compound & space group & case & method & remark & result \\
\hline
N$_2$PbTi & R-3m, #166 & under 15 GPa pressure & PBE & - & cell volume per atom 12.4 Å³ per atom \\
GeC & P63/mmc & at 1 GPa & LDA & - & lowest optical-branch frequency at the BZ center (negative for an imaginary mode) 28.16 cm-1 \\
CdS$_2$Zn & P3m1, #156 & (0001) plane strained biaxially by +1% & PBEsol & - & strain along the (0001) plane normal -0.734 % \\
AlAsIn$_2$N$_2$ & P3m1, #156 & - & PBEsol & without LO-TO splitting & highest-frequency Γ mode without LO–TO splitting 743 cm-1 \\
AlB$_7$N$_8$ & Cm, #8 & - & HSE06@PBE & - & theoretical min. direct gap 3.530 eV \\
HfS$_4$Ti & P-4m2, #115 & - & MACE-MPA-0 (machine-learned potential) & without LO-TO splitting & highest-frequency Γ mode without LO–TO splitting 329 cm-1 \\
rock-salt ScAs & Fm-3m & -1% biaxial strain in the (001) plane & LDA & - & lowest optical-branch frequency at the BZ center (negative for an imaginary mode) 253.9 cm-1 \\
Cd$_2$SSe & P-4m2, #115 & - & PBE0@PBE & - & theoretical energy gap 2.38 eV \\
MoSeTe & - & sheet, on the lattice of HfSeTe & PBEsol & doubtful & WF 4.95 eV \\
Rb2GeSnIBr5 & Pmmm & - & revPBE+D3(BJ) & doubtful: the gap is so narrow that the bands may be inverted & electron effective mass m* 0.06 m_0 \\
F$_8$SnTi & - & sheet, biaxially strained in plane by -2% & HSEsol & - & theoretical energy gap 6.05 eV \\
IrPtSi$_2$ & Pmn2$_1$, #31 & (001) plane strained biaxially by -2% & PET-OMat-S (machine-learned potential) & - & cell volume per atom 14.6 Å³ per atom \\